DFT results

| Compound | Symmetry | System | Theory | Spin-up minus spin-down electron count in the atom's Voronoi cell [electrons] |
|---|---|---|---|---|
| 4H-SiC | P63mc | Pd on Si's site, 4H polytype, charge +1, spin 1/2, on the hexagonal site of Si, about C3v symmetry, nucleus: Si with 4 C at 1.87 to 1.88 Å, 5.01 Å from the atom with the most spin, mean of 3 alike | DD-PBE0 on HSE06 geometries | 0.015 |